scalar-relativistic r2SCAN predicts that a single gas-phase pair of neutral W and Ir atoms (lowest electronic state found, positive if the Ir end is positive) has an electric dipole moment μ(r = 0.45 Å) of -0.93 D, an electric dipole moment μ(r = 0.5 Å) of -0.70 D, an electric dipole moment μ(r = 0.6 Å) of -2.33 D, an electric dipole moment μ(r = 0.7 Å) of 0.02 D, an electric dipole moment μ(r = 0.8 Å) of -2.64 D and an electric dipole moment μ(r = 0.9 Å) of -1.93 D.
rev-vdW-DF2//r2SCAN+rVV10 gives (dimethylamino)dimethyl(3,3,3-trifluoropropyl)silane adsorbed on bare W(110) (1.13 nm² cell) (remark: this method missed its lab check on desorption) a ΔE_ads for the molecularly adsorbed state (negative = stable) of -1.21 eV.
r2SCAN+rVV10 predicts that polar orthorhombic (Pca21) Hf0.75Zr0.25O2 with La on 12.5% of the cation sites and compensating vacancies on 3.12% of the O sites (stress-free, one quasi-random Hf21Zr7La4O62 cell) has a mean atomic charge of La from Bader analysis of 2.15 e, a mean atomic charge of Hf from Bader analysis of 2.72 e, a mean atomic charge of Zr from Bader analysis of 2.67 e and a mean atomic charge of O from Bader analysis of -1.36 e.
PBEsol ΔSCF on r2SCAN+rVV10 geometries gives an O atom (in Cl3OW; bonded to W, and to Si of the surface) of reacted WOCl4 (split into Cl3OW (on Ni and Si) and Cl (on Si)) on bare NiSi(010), in the setting Pnma, whose b is the shortest axis (coverage 0.89 per nm²) (remark: not checked against measurements; the thin slab distorts; the surface is metastable, as it has a lower form; other products may be lower) a chemical shift of the oxygen 1s binding energy relative to oxygen bonded to tungsten in WOCl₄ vapour, corrected by adding the work function of the adsorbate-free surface of -3.25 eV.
transition-state theory on optB88-vdW//r2SCAN+rVV10 predicts that MoO2Cl2 adsorbed on a full inhibitor layer of CF3COOH (bound by CF3COOH + NH2* → C2O2F3* + NH3; 3.4 per nm²), less one molecule per cell, on amorphous Si3N4 with 4.3 NH2 and 4.3 NH per nm² (1.16 nm² cell) (remark: not checked against measurements; one patch of a glass that a learned potential made; the slab has a lower form; with estimated vibrations) has a molecular desorption activation energy from the local Arrhenius slope at 400 °C of 1.00 eV, a log10[k_des,mol (s⁻¹)] at 250 °C of 8.2, a log10[k_des,mol (s⁻¹)] at 400 °C of 10.4 and a log10[k_des,mol (s⁻¹)] at 550 °C of 11.8.
HSE gives Co replacing Ga (CoGa) in monoclinic InGaZnO₄ (indium gallium zinc oxide) [P2/m] (Ga and Zn ordered in rows, charge 0, spin 2, about Cs symmetry, nucleus: O with 1 Co at 1.91 Å, 2 Zn at 1.98 Å and 1 Ga at 2.10 Å, 1.91 Å from the atom with the most spin) a PAW-sphere p spin population of the atom of 0.135 electrons.
r²SCAN gives an O atom (bonded to 3 In and 1 Zn; 3.15 Å from the defect) at an O vacancy (charge 0; the missing O was bonded to 3 In and 1 Zn; nearest metals Zn at 1.8 Å, In at 2.0 Å, In at 2.5 Å, In at 2.7 Å and Zn at 2.8 Å) in amorphous indium zinc oxide with an atomic In:Zn ratio of 1:1 (remark: not checked against measurements; a learned potential made the glass; with the core hole its sign may differ) an O 1s XPS binding energy shift (initial-state approximation) referenced to the mean of all O sites in the defect-free film of 0.14 eV and an O 1s binding energy shift in the initial-state approximation, relative to the same atom without the defect of 0.02 eV.
ωB97X-D3(BJ) predicts that gaseous WF4 (name: tungsten tetrafluoride) has a W(center)–F(ligand) distance of 1.831 Å, a minimum F-W-F angle of 91 deg and a maximum F–W–F valence angle of 162 deg.
B2GP-PLYP-D3(BJ)//ωB97X-D3(BJ) predicts that dissociative electron attachment to gas-phase MoO₂F₂ yielding F⁻ and MoO₂F (remark: not checked against measurements) has a thermochemical threshold at 0 K of 2.34 eV.
rev-vdW-DF2//r2SCAN+rVV10 gives H₂S on an a-Al₂O₃ surface with an OH density of 7.2 nm⁻² (coverage 0.90 per nm², intact) (remark: not checked against measurements; one small patch, and a learned potential made the glass; the surface is metastable, as it has a lower form) an energy of adsorption, negative when adsorption is favorable of -0.59 eV.
PBE0-D3(BJ)//ωB97X-D3(BJ) gives the OH⁻ + GeCl(OH) fragmentation channel in DEA to gaseous GeCl(OH)₂ (remark: not checked against measurements) a thermochemical threshold at 0 K of 0.51 eV.
GGA-PBEsol predicts that wurtzite-structure Al₀.₇₅Sc₀.₂₅N with 6.25% cation-site occupancy by silicon and 2.08% charge-compensating metal-site vacancies ((0001) film at +2% biaxial strain, one quasi-random Al32Sc12Si3N48 cell) (remark: not checked against measurements) has a lattice constant a of 3.283 Å and a c of 4.868 Å.
scalar-relativistic r2SCAN gives an isolated pair of neutral Ne and Ca atoms (lowest electronic state found, relative to the separate atoms) (remark: not checked against measurements) an energy relative to the separated atoms at R = 0.9 Å of 71.04 eV, an energy relative to the separated atoms at R = 1 Å of 49.05 eV, an energy relative to the separated atoms at R = 1.1 Å of 34.04 eV, an energy relative to the separated atoms at R = 1.2 Å of 23.24 eV, an energy relative to the separated atoms at R = 1.3 Å of 15.55 eV and an energy relative to the separated atoms at R = 1.4 Å of 10.24 eV.
r2SCAN-D4//ωB97X-D3(BJ) predicts that the formation of Mo(SiH₃)₂Br₄ from MoBr₄ and Si₂H₆ by gas-phase oxidative addition (remark: the same calculation in ωB97M-V missed its lab check on transition metals' reaction enthalpies) has a ΔH of reaction at 298 K of 113.7 kJ mol⁻¹.
RPBE predicts that O at the coincidence interface of Ir(111) with O-terminated α-quartz SiO2(0001) (one solute atom per 0.83 nm², matched at 13:4 surface cells, rotated by 13.9°, SiO2 strained by -0.4% and -0.4%) (remark: not checked against measurements; an idealized interface, with no sites tried inside the SiO2; the partner has distorted) has a segregation energy at the most stable site, relative to a substitutional site in bulk Ir (negative = favorable segregation) of -2.63 eV.
r2SCAN+rVV10 with PBEsol's Born charges and ε∞ predicts that rutile TiO₂ with 2 Ti replaced by Al and 1 oxygen vacancy in a supercell of 16 formula units (lowest arrangement found, (110) film strained 50% of the way to the lattice of MoO2, space group Cm, the ideal rutile cell's axes a ≤ b, single domain at 0 K and fixed strain) (remark: this method missed its lab check; the rutile cell can't hold a distortion that may lower it; for one orientation of the dopants; the cell is polar, so this may be a frozen ferroelectric's response; undoped rutile TiO2 comes out much too soft) has a lowest eigenvalue of ε(0) of 60.3, a median eigenvalue of the static permittivity tensor ε_s of 145 and a static relative permittivity ε_r (maximum principal value) of 178.